According to DFT-PBEsol, cubic Co1 Mg4 Pt3 Sb4 (P-43m, No. 215) has a formation energy of -0.57 eV/atom.
At the BEEF-vdW level, hexagonal C1 Hf1 Sb1 Ta1 (P63mc, No. 186) shows a formation energy of -0.54 eV/atom.